Calculated properties

| compound | method | remark | result |
|---|---|---|---|
| non-crystalline hafnium aluminum lanthanum oxide (Al/(Hf+Al+La) = 0.38, La/(Hf+Al+La) = 0.19) | r2SCAN+rVV10 | a learned potential made the glass | ρ 6.806 g/cc; elastic modulus 138 GPa; cation coordination number (mean) 5.79; average bond distance 2.115 Å; formation energy -3.57 eV atom⁻¹ |
| amorphous Fe81B10P9 | r2SCAN meta-GGA | a learned potential made the glass | ρ 7.239 g/cc; average coordination number 12.2; average bond distance 2.516 Å; formation energy -0.0206 eV atom⁻¹ |
| non-crystalline tantalum hafnium oxide (Hf/(Ta+Hf) = 0.39) | r2SCAN+rVV10 | a learned potential made the glass | ρ 8.014 g/cc; elastic modulus 109 GPa; cation coordination number (mean) 5.90; average bond distance 2.020 Å; formation energy -3.26 eV atom⁻¹ |
| amorphous Sn45Zn39In16 oxide | r2SCAN+rVV10 | a learned potential made the glass | ρ 6.354 g/cc; elastic modulus 116 GPa; cation coordination number (mean) 5.25; average bond distance 2.059 Å; formation energy -1.71 eV atom⁻¹ |
| amorphous In81W13Zn6 oxide | r2SCAN+rVV10 | a learned potential made the glass | ρ 6.980 g/cc; elastic modulus 92.3 GPa; cation coordination number (mean) 5.55; average bond distance 2.113 Å; formation energy -1.87 eV atom⁻¹ |
| a-Ti–Ta–Si (57 at.% Ti, 28 at.% Ta and 15 at.% Si) | r2SCAN meta-GGA | a learned potential made the glass | ρ 8.039 g/cc; average coordination number 12.2; average bond distance 2.893 Å; formation energy -0.130 eV atom⁻¹ |
| non-crystalline lanthanum titanium hafnium oxide (Ti/(La+Ti+Hf) = 0.35, Hf/(La+Ti+Hf) = 0.21) | r2SCAN+rVV10 | a learned potential made the glass | ρ 6.136 g/cc; elastic modulus 92.5 GPa; cation coordination number (mean) 6.36; average bond distance 2.250 Å; formation energy -3.64 eV atom⁻¹ |
| non-crystalline yttrium titanium oxide (Ti/(Y+Ti) = 0.32) | r2SCAN+rVV10 | a learned potential made the glass | ρ 4.917 g/cc; elastic modulus 132 GPa; cation coordination number (mean) 6.31; average bond distance 2.206 Å; formation energy -3.72 eV atom⁻¹ |
| non-crystalline Sb–Te (23 at.% Sb and 77 at.% Te) | r2SCAN+rVV10 | a learned potential made the glass | ρ 5.894 g/cc; elastic modulus 21.8 GPa; average coordination number 2.57; formation energy 0.0431 eV atom⁻¹ |
| non-crystalline hafnium lanthanum aluminum oxide (La/(Hf+La+Al) = 0.28, Al/(Hf+La+Al) = 0.24) | r2SCAN+rVV10 | a learned potential made the glass | ρ 7.201 g/cc; elastic modulus 119 GPa; cation coordination number (mean) 6.04; average bond distance 2.175 Å; formation energy -3.64 eV atom⁻¹ |
| non-crystalline LaMgSrON (33.9 at.% La, 5.1 at.% Mg, 3.4 at.% Sr, 54.2 at.% O and 3.5 at.% N) | r2SCAN+rVV10 | a learned potential made the glass | ρ 5.821 g/cc; elastic modulus 74.7 GPa; cation coordination number (mean) 5.79; average bond distance 2.413 Å; formation energy -3.34 eV atom⁻¹ |
| non-crystalline lanthanum zirconium silicon oxide (Zr/(La+Zr+Si) = 0.24, Si/(La+Zr+Si) = 0.19) | r2SCAN+rVV10 | a learned potential made the glass | ρ 5.529 g/cc; elastic modulus 88.4 GPa; cation coordination number (mean) 6.31; average bond distance 2.306 Å; formation energy -3.61 eV atom⁻¹ |
| amorphous Fe66P22Nb12 | r2SCAN meta-GGA | a learned potential made the glass | ρ 7.253 g/cc; average coordination number 12.1; average bond distance 2.612 Å; formation energy -0.186 eV atom⁻¹ |
| non-crystalline Si–Te (14 at.% Si and 86 at.% Te) | r2SCAN+rVV10 | a learned potential made the glass | ρ 5.192 g/cc; elastic modulus 18.8 GPa; average coordination number 2.40; average bond distance 2.695 Å; formation energy 0.0769 eV atom⁻¹ |
| non-crystalline silicon aluminum boron oxide (Al/(Si+Al+B) = 0.19, B/(Si+Al+B) = 0.19) | r2SCAN+rVV10 | a learned potential made the glass | ρ 2.245 g/cc; elastic modulus 62.4 GPa; cation coordination number (mean) 3.82; average bond distance 1.607 Å; formation energy -2.90 eV atom⁻¹ |
| amorphous In16Sb11Se73 | r2SCAN+rVV10 | a learned potential made the glass | ρ 5.095 g/cc; elastic modulus 21.9 GPa; average bond distance 2.610 Å; formation energy -0.235 eV atom⁻¹ |